compound  symmetry  case  theory  result
Al5 Na3 P6  P31m  -  r2SCAN+rVV10  ΔH$_f$ -0.7 eV per atom
F4 Lu1 Na1  P1  ion: F, by: vacancy  the learned potential PET-MAD (on structures that it relaxed and DFT didn't)  MLIP energy barrier for fluorine migration via the vacancy mechanism 0.44 eV; MLIP migration energy for three-dimensional vacancy-mediated F diffusion 0.47 eV